DFT results

(100)-oriented silicon (2×1 surface, 1 NH2 + 1 H on each dimer, all NH2 on one side of the dimer row), etch step (*Si)2(*SiH)Si(NH2) + HF(g) + H2O(g) → (*Si)2SiF(NH2) + *SiH2 + H2O(g) (HF breaking the Si-Si dimer bond, with H2O as the proton's relay), 1.18 nm² surface cell by r²SCAN+rVV10 (remark: its k-points omit Γ, so the gap may be too wide) => bottom of the slab's unoccupied states relative to vacuum at the end of the step, with any evolved gas removed -2.92 eV